LAK on r2SCAN geometries gives an O atom (bonded to 2 Ga and 1 Zn; 1.76 Å from the defect) at interstitial H (charge -1; as a hydroxyl; nearest metals Zn at 2.4 Å, Ga at 2.4 Å, Zn at 2.5 Å, Zn at 2.6 Å and Ga at 2.6 Å) in a-InGaZnO (In:Ga:Zn = 1:3:6) (remark: such values missed their lab check; a learned potential made the glass; metals trap two of the electrons, and in HSE06 such forms are almost never as stable as charge +1; includes a lasting rearrangement of the glass) a quadrupole coupling C_Q of ¹⁷O of 4.66 MHz.
PBEsol ΔSCF on r2SCAN+rVV10 geometries gives a C atom (bonded to 2 H, C and Al; one of 3 alike) of intact adsorbed AlEt3 on 2×1-reconstructed Si(100) slab with both atoms of every dimer singly F-terminated (coverage 0.85 per nm²) (remark: its lab check passed, but had no case like this; at best metastable, as a reacted form is lower) a core-level C 1s binding energy (from the vacuum level of the adsorbate-free surface, calibrated to one measured line) of 288.39 eV.
r2SCAN ΔSCF on r2SCAN+rVV10 geometries predicts that a Zr atom (in C12H29O4Zr; bonded to 4 O, and to 2 O of the surface) of reacted Zr(OiPr)4 (turned into C12H29O4Zr (with H from the slab, on O)) on α-cristobalite SiO2(101) surface with 4.9 single silanol groups per nm² (coverage 0.61 per nm²) (remark: its lab check passed, but had no case like this; its calibration, in a metal, may not carry over; other products may be lower; less sure for a transition metal in a compound) has a core-level Zr 3d5/2 binding energy (from the vacuum level of the adsorbate-free surface, calibrated to one measured line) of 186.65 eV.
r2SCAN with half a core hole predicts that an O atom (neighbours Ga at 1.86 Å (which has 4 O), Ga at 1.87 Å (4 O), Zn at 1.99 Å (4 O)) in amorphous Ga-Zn-O with Ga:Zn = 1:1 (defect-free, quenched sample 8, rearranged to a lower form, 1 eV broadening, energy scale calibrated to ZnO's measured peak) (remark: not checked against measurements; a learned potential made the glass) has a peak cross-section of the O K-edge absorption (1st of 3 peaks) of 0.98 Mb, a peak cross-section of the O K-edge absorption (2nd of 3 peaks) of 1.32 Mb and a peak cross-section of the O K-edge absorption (3rd of 3 peaks) of 0.55 Mb.
r2SCAN+rVV10 gives the band of the C-H stretch of CH2 bonded to two C (the 2nd highest in wavenumber of 3 such; one mode per cell) at the reacting site after the step Ru(EtCp)2 → C14H17Ru* + H* (Ru(EtCp)2 dissociates at a C-H bond of an ethyl's CH3) on Ir(111), with a quarter layer of O in fcc hollows (2×2) (1.0 nm² cell) (remark: the product may have lower forms) a mean length of the stretching bonds of 1.107 Å and a Cartesian force constant between the bond's two atoms (along the bond) of 24.4 eV/Å².
DFT-r2SCAN predicts that a free-standing 0.47 nm thick (110) film of TaN (tantalum nitride) (Fm-3m, #225) (3 atomic layers, 300 K, current along [1-10]) (remark: not checked against measurements; magnetic here, unlike the bulk, perhaps spuriously; functionals differ widely on its moments; another spin state competes) has a ballistic conductance per width (Fermi level shifted by -0.2 eV) of 7.26 G₀/nm, a ballistic conductance per width (Fermi level shifted by -0.1 eV) of 7.12 G₀/nm, a ballistic conductance per width (Fermi level shifted by +0.1 eV) of 7.07 G₀/nm and a ballistic conductance per width (Fermi level shifted by +0.2 eV) of 6.90 G₀/nm.
r2SCAN molecular dynamics gives the recoil ejection of Mg from the surface of MgO(100) with 2 F substituted for each O at 11.4 per nm², from the bare surface (kick along the outward normal to the Mg atom, which has 5 Mg-F bonds to the surface and lies 0.45 Å below the highest atom, 1.41 nm² cell at 0 K, one trajectory after a recoil of 15.9 eV) a greatest force pulling the Mg back of 6.01 eV/Å, a rise of the Mg at the greatest force of 1.88 Å, an angle of its flight from the normal (as the Mg comes clear) of 13 degrees, a kinetic energy of its lateral motion (as the Mg comes clear) of 0.07 eV, a kinetic energy of the slab (as the Mg comes clear) of 1.81 eV and a largest displacement in the slab (as the Mg comes clear) of 1.24 Å.
r2SCAN with semicore states predicts that an O atom (bonded to 4 In at 2.18 to 2.28 Å) (the higher in coupling of 2 such) in In2O3 in the amorphous phase (defect-free, quenched sample 5) (remark: such values missed their lab check; a learned potential made the glass; the sign means little, as η is near 1) has a quadrupole coupling C_Q of ¹⁷O of 2.44 MHz.
harmonic transition-state theory on r2SCAN+rVV10//rev-vdW-DF2 gives the reaction NH* → H* + N* on Al/Cu-terminated θ-CuAl2(101) (remark: the same calculation in rev-vdW-DF2 missed its lab check on barriers) a log10 of the forward rate constant in s⁻¹ (200 °C) of -0.3, a log10 of the forward rate constant in s⁻¹ (300 °C) of 2.1 and a log10 of the forward rate constant in s⁻¹ (400 °C) of 3.8.
harmonic transition-state theory on RPBE//rev-vdW-DF2 predicts that the decomposition of surface-bound CH3CH2I to surface-bound CH3CHI and H on Ru(0001) with 5.9 coadsorbed Cl atoms per nm² (1.02 nm² cell) (remark: the barrier may be too high, as the path starts above the reactants' lowest state; any barrier to entering the layer is left out) has a log10 of the reaction probability per collision from the gas (300 °C, if the layer doesn't block it) of -15.1.
PBEsol ΔSCF on r2SCAN+rVV10 geometries predicts that a surface O atom (bonded to 2 Hf, and to Ta of the adsorbate; 0.3 Å below the adsorbate-free surface's top heavy atom) beside intact adsorbed TaCl5 on bare monoclinic HfO2(001) (coverage 0.95 per nm²) (remark: its lab check passed, but had no case like this; the surface is metastable, as it has a lower form; at best metastable, as a reacted form is lower) has a core-level O 1s binding energy (from the vacuum level of the adsorbate-free surface, calibrated to one measured line) of 536.59 eV and a core-level O 1s binding-energy shift (relative to the substrate's own line) of 0.41 eV.
r2SCAN+rVV10 on rev-vdW-DF2 geometries gives an ordered monolayer of the alcohol C8H18O (R-OH → RO* + H*, R = octyl, H* on a surface anion) on adsorbate-free monoclinic ZrO2(001) surface (remark: not checked against measurements; the surface may rebuild to a lower form; a small difference, which magnifies errors) a reaction energy per added molecule (on going from 2.48 to 3.73 per nm², negative if favourable) of -2.7 eV.